DFT results

crystal	space group	method	shear modulus [GPa]	Young's modulus [GPa]
L12 Pd₃Pt	-	r²SCAN	61	167
bismuth manganese gold oxide BiMnAuO₅	Pbam, no. 55	r2SCAN+U	47	122
barium niobium oxide Ba₂Nb₅O₉	P4/mmm, no. 123	r²SCAN	116	290
CaYZnGaAs₂O₂	R3m, no. 160	r2SCAN+rVV10	37	94